An Ir interstitial defect (Ir_i) in monoclinic hafnia (P21/c) (net spin 1 μB at charge +4 and 0 μB at charge +3) was studied in DFT-r2SCAN (remark: an unsure charge correction; the host also self-traps holes; such energies were too low in their lab check), where its optical ionization energy (vertical) for hole detrapping from charge +4 equals 1.03 eV.